Task: estimate the DFT-r2SCAN result for InCr2S4 [Fd-3m, no. 227].
Answer: lightness (L*) 56, a* value -3, b* coordinate in CIELAB colour space -5 and metric chroma C*ab 6